Calculated properties

SrPtGaAl2 [No. 107]
functional: DFT (r2SCAN)
ε′(633 nm): -11
ε2 at 633 nm: 20

Ba2Ga4Al [No. 11]
functional: DFT (r2SCAN)
ε′(633 nm): 1.5
ε2 at 633 nm: 31

Y2Rh5SnSi2 [No. 127]
functional: DFT (r2SCAN)
ε′(633 nm): 1.1
ε2 at 633 nm: 15

Ti4Ga5Al [No. 83]
functional: DFT (r2SCAN)
ε′(633 nm): 2.8
ε2 at 633 nm: 21